First-principles data

With DFT (PBE), we obtain for the (111) surface of GdPt3 in Pm-3m (11.8 Å film) (remark: doubtful: it includes the strain energy of another functional's geometry) a surface formation energy of 1.4 J m⁻².

With PET-OMAD-S (machine-learned potential), we obtain for the (10-10) surface of HfNb2Zr3C3N3 in P31m (14.3 Å film) a surface formation energy of 3.0 J m⁻².

Calculations on the indium gallium zinc oxide(11-20) surface in R3m, no. 160 (8.3-Å-thick slab) with MACE-MPA-0 (machine-learned potential) yield a surface formation energy of 1.0 J m⁻².

With DFT (r2SCAN), we obtain for the Ta2VC3(001) surface in Immm, no. 71 (13.8-Å-thick slab) (remark: doubtful: it includes the strain energy of another functional's geometry) a surface formation energy of 3.6 J m⁻².